Task: estimate the SCAN+rVV10 result for NbHf₃C₂Si₂ (space group P3m1, trigonal).
Answer: formation energy per atom -0.8 eV/atom

Q: What does WC give for ordered YZrIr₂Al₀.₅Ga₀.₅ (space group C222, orthorhombic) (remark: doubtful: it includes the strain energy of another functional's geometry)?
A: The formation energy per atom is -0.8 eV/atom.

Task: estimate the SevenNet-l3i5 (machine-learned potential) result for NiPtCuAl (space group Pmmm).
Answer: formation energy per atom -0.6 eV/atom

Task: estimate the optB88-vdW result for Hg₂MgSSe₂ (space group Immm, orthorhombic) (remark: doubtful: it includes the strain energy of another functional's geometry).
Answer: formation energy per atom -0.5 eV/atom

Q: What does LAK give for CdSn₃O₄ (space group Amm2, orthorhombic) (remark: doubtful: it includes the strain energy of another functional's geometry)?
A: The formation energy per atom is -1.3 eV/atom.

Q: What does GGA-PBEsol give for calcium ferrite-type CaAl2O4 (space group Pnma)?
A: The formation energy per atom is -3.1 eV/atom.
As measured, CaAl2O4 (orthorhombic) has a formation enthalpy of -2326 kJ/mol, or -3.444 eV/atom.

Task: estimate the GGA-PBEsol result for Ba2Lu2AgAuSe2Te4 (space group Amm2).
Answer: formation energy per atom -1.3 eV/atom

Task: estimate the GGA-PBEsol result for GaBaSr₂ (space group P4mm, tetragonal).
Answer: formation energy per atom -0.2 eV/atom

Q: What does r2SCAN+D3(BJ)-ATM give for SbSeO (space group I4/mmm, tetragonal)?
A: The formation energy per atom is -0.7 eV/atom.

Task: estimate the vdW-DF result for MgYAu2 (space group P63/mmc) (remark: doubtful: it includes the strain energy of another functional's geometry).
Answer: formation energy per atom -0.8 eV/atom

Q: What does LDA give for ScYAlN3 (space group P-3m1)?
A: The formation energy per atom is -1.8 eV/atom.

Task: estimate the GGA-PBEsol result for AuK₃Se₂ (space group R3̄c, rhombohedral).
Answer: formation energy per atom -0.9 eV/atom

Task: estimate the SCAN result for CoZr₆Se₂ (space group P6̄2m, hexagonal) (remark: doubtful: it includes the strain energy of another functional's geometry).
Answer: formation energy per atom -0.8 eV/atom

Q: What does HSE give for Hf₂CN₄ (space group P3̄m1, trigonal)?
A: The formation energy per atom is -1.2 eV/atom.

Q: What does AM05 give for InTi₂B₂ (space group Cmmm, orthorhombic)?
A: The formation energy per atom is -0.7 eV/atom.

Q: What does PET-OMat-S (machine-learned potential) give for Pd₃NiIr₄Si₄ (space group I4̄2m, tetragonal)?
A: The formation energy per atom is -0.4 eV/atom.